Calculated properties

According to r²SCAN, B trapped at a vacancy of Os in OsAl (Pm-3m) (B next to 7 Os and 1 Al, one Al atom moved from its own site to a site of Os) has a closest B-Os contact of 2.19 Å, a closest B-Al contact of 2.72 Å and an off-center displacement of B from the vacancy at the nearest ideal Al site of 0.34 Å.